Computed values

Calculations on Mo in an interstitial position in alpha-gallium mononitride (charge +3, spin 3/2, about Cs symmetry, nucleus: N with 3 Ga at 1.95 to 1.98 Å and 1 Mo at 2.04 Å, 2.04 Å from the atom with the most spin) with r2SCAN on HSE06 geometries yield a quadrupole coupling eQVzz/h of ¹⁴N of -1.18 MHz and a net spin on the atom (in its Voronoi cell) of 0.192 electrons.
With r2SCAN on HSE06 geometries, we obtain for a Cr substitutional on Si in sinoite (disilicon dinitride oxide) (charge 0, spin 1, about C1 symmetry, nucleus: N with 2 Si at 1.71 Å and 1 Cr at 1.83 Å, 1.83 Å from the atom with the most spin) a quadrupole coupling eQVzz/h of ¹⁴N of -1.40 MHz and a net spin on the atom (in its Voronoi cell) of 0.029 electrons.